DFT (r2SCAN) predicts that the (210) surface of NiPdTe (Pnma) (remark: on (210), next to Ni and Pd) has an E_ads(dissociated H2S, adjacent fragments, r2SCAN) of -0.34 eV.
DFT (r2SCAN) gives a (2 2 1)-oriented surface of Mn3Pd5 (Cmmm, #65) (remark: on (221), next to Mn and Pd) an E_ads(dissociated H2S, adjacent fragments, r2SCAN) of -1.40 eV.
DFT (r2SCAN) predicts that a (3 0 1)-oriented surface of CrPd8 (I4/mmm, #139) (remark: on (301), S next to Cr and Pd, H to Pd) has an E_ads(dissociated H2S, adjacent fragments, r2SCAN) of -1.94 eV.
DFT (r2SCAN) predicts that the (0001) surface of Pd2TlIn2 (P-3m1) (remark: on (0001), next to In and Pd) has an E_ads(dissociated H2S, adjacent fragments, r2SCAN) of -0.80 eV.